Simulation summary

[GGA-PBEsol] Hf2Nb2In [I4/mmm], Mg substituting for In, 1 in 5: DOS within ~0.4 eV of EF = 0.878 states/eV per atom
[r2SCAN meta-GGA] TiFe6Sn6 [P6/mmm] (remark: not the ground state): DOS within ~0.4 eV of EF = 0.445 states/eV per atom, spin polarization near the Fermi level = -25.12 %, maximum atom-resolved spin moment = 2.659 μB
[r2SCAN+SOC] IrCu2Al9 [P4/mmm], neutral iridium-site vacancy, 48-atom supercell: DOS within ~0.4 eV of EF = 0.336 states/eV per atom
[GGA-PBEsol] Ni3In [Pm-3m]: DOS within ~0.4 eV of EF = 1.156 states/eV per atom, spin polarization near the Fermi level = -26.48 %, maximum atom-resolved spin moment = 0.238 μB
[r2SCAN meta-GGA] Co2ZrSi2 [I4/mmm]: DOS within ~0.4 eV of EF = 0.490 states/eV per atom
[r2SCAN+rVV10] VCo8 [I4/mmm] (remark: doubtful): DOS within ~0.4 eV of EF = 0.815 states/eV per atom, spin polarization near the Fermi level = -60.63 %, maximum atom-resolved spin moment = 1.762 μB
[DFT-LDA] Ni6In2N [Fm-3m] (remark: doubtful: the average over energy may be far from the value at the Fermi level itself, and can even change the other way): DOS within ~0.4 eV of EF = 0.625 states/eV per atom
[MS2] Y2TiNbGe2 [P-4m2], neutral Nb-on-Y antisite, 24-atom cell: DOS within ~0.4 eV of EF = 0.771 states/eV per atom
[r2SCAN meta-GGA] TaWSSe3 [Cm], phosphorus-on-selenium substitution (site 1 of 6), on 1 of 12 sublattice sites: DOS within ~0.4 eV of EF = 0.321 states/eV per atom
[r2SCAN meta-GGA] TaNbSi [Fmmm]: DOS within ~0.4 eV of EF = 0.603 states/eV per atom
[r2SCAN+D3(BJ)] SrZrPd2 [P4/mmm]: DOS within ~0.4 eV of EF = 0.571 states/eV per atom
[GGA-PBEsol] TiNbGaAl [Pmmm]: DOS within ~0.4 eV of EF = 0.558 states/eV per atom
[GGA-PBEsol] Zr3Ni4Ge2Si2 [C2/m], neutral antisite nickel on the germanium sublattice, 33-atom supercell (remark: doubtful: it relaxed to a cell whose proportions differ from the given one's by over 8%): DOS within ~0.4 eV of EF = 0.515 states/eV per atom
[r2SCAN+SOC] Y3NiGa3Sn2 [P31m], neutral antisite gallium on the tin sublattice, 27-atom supercell: DOS within ~0.4 eV of EF = 0.432 states/eV per atom
[HSE06 hybrid DFT] Au2In [I4/mmm], palladium-on-gold substitution, on 1 of 18 sublattice sites: DOS within ~0.4 eV of EF = 0.294 states/eV per atom
[GGA-PBEsol] Sc5HfZn6 [Cmmm]: DOS within ~0.4 eV of EF = 0.849 states/eV per atom, G_Hill = 49.14 GPa, modulus of elasticity (Hill average) = 124.7 GPa, Poisson's ratio (Hill) = 0.269, aggregate compressional wave velocity VP = 5.020 km/s, isotropic aggregate VS = 2.823 km/s
[DFT-LDA] NbW3Mo2C3 [P3m1], Ti substituting for Nb, 1 in 4: DOS within ~0.4 eV of EF = 0.435 states/eV per atom
[HSE06 hybrid DFT] Ru4Co5 [I4/mmm]: DOS within ~0.4 eV of EF = 0.588 states/eV per atom, spin polarization near the Fermi level = -11.42 %, maximum atom-resolved spin moment = 2.136 μB
[r2SCAN+rVV10] TaCo3 [I4/mmm]: DOS within ~0.4 eV of EF = 1.045 states/eV per atom
[GGA-PBEsol] LaNiO3 [R-3c], Te substituting for Ni, 12.5% Te: DOS within ~0.4 eV of EF = 0.283 states/eV per atom, spin polarization near the Fermi level = -31.64 %, net magnetic moment of the simulation cell (spin only) = 4.98 μB, maximum atom-resolved spin moment = 1.136 μB
[HSE06 hybrid DFT] Zr2IrCo [P4/mmm] (remark: not the ground state): DOS within ~0.4 eV of EF = 0.396 states/eV per atom, spin polarization near the Fermi level = 44.48 %, maximum atom-resolved spin moment = 1.899 μB
[r2SCAN+SOC] Y2ZnAl [Amm2], Li substituting for Zn, 1 in 6: DOS within ~0.4 eV of EF = 0.912 states/eV per atom
[GGA-PBEsol] GdV2O4 [I41/amd], La substituting for Gd, 1 in 4 (remark: not the ground state): DOS within ~0.4 eV of EF = 0.579 states/eV per atom, spin polarization near the Fermi level = 15.00 %, net magnetic moment of the simulation cell (spin only) = 36.71 μB, maximum atom-resolved spin moment = 6.804 μB
[r2SCAN+SOC] MgLaGa2Al [I-4m2], neutral gallium-site vacancy, 25-atom supercell: DOS within ~0.4 eV of EF = 0.341 states/eV per atom
[HSE06 hybrid DFT] La6GeBi2Te3 [C2/m]: DOS within ~0.4 eV of EF = 0.310 states/eV per atom
[r2SCAN meta-GGA] ZrMnZn4 [F-43m], neutral manganese-site vacancy, 24-atom supercell: DOS within ~0.4 eV of EF = 0.545 states/eV per atom, spin polarization near the Fermi level = -22.21 %, maximum atom-resolved spin moment = 3.633 μB
[BEEF-vdW] ZrTi4Co [P4/mmm]: DOS within ~0.4 eV of EF = 1.176 states/eV per atom, maximum atom-resolved spin moment = 0.000 μB
[rev-vdW-DF2] NbWTi2C4 [R-3m]: DOS within ~0.4 eV of EF = 0.352 states/eV per atom
[HSE06 hybrid DFT] ScNi2In [Fm-3m], Lu substituting for Sc, 1 in 8: DOS within ~0.4 eV of EF = 0.468 states/eV per atom
[r2SCAN meta-GGA] Nb2MoSi2 [P4/mbm], tungsten-on-molybdenum substitution, on 1 of 6 sublattice sites: DOS within ~0.4 eV of EF = 0.575 states/eV per atom
[OFR2] RhNi3Al4 [P4/mmm], Pd substituting for Rh, 1 in 4: DOS within ~0.4 eV of EF = 0.436 states/eV per atom
[optB88-vdW] Sr2ZnGa3Al4 [P-4m2], Au substituting for Ga (4-fold site), 1 in 12: DOS within ~0.4 eV of EF = 0.265 states/eV per atom